First-principles data

Compound; System; Theory; Remark; ΔE(F_i) relative to the most stable F state there [eV]
F diffusion along the coincidence interface of Rh(111) with bcc Ta(110); 6:5 interface supercell, azimuthal rotation 19.5°, misfit strain of -0.4% and -2.4% taken up by Ta; PBEsol; "the same calculation in r2SCAN missed its lab check; an idealized interface; the defect probably lies lower away from the interface"; 0.51